Computed values

crystal; system; method; remark; ⁷¹Ga quadrupole coupling constant (C_Q) [MHz]
amorphous InGaZnO4 (cooled at 3 K/ps); "Ga atom (bonded to 5 O; 3.92 Å from the defect) (the lower in coupling of 2 such) at interstitial H (charge -1; as H on metal; nearest metals Ga at 1.7 Å, Zn at 1.9 Å, Ga at 2.4 Å, Ga at 2.6 Å and Ga at 3.2 Å)"; HSE06 on r2SCAN geometries; "such values missed their lab check; a learned potential made the glass; usually not the lowest form at this charge"; -23.5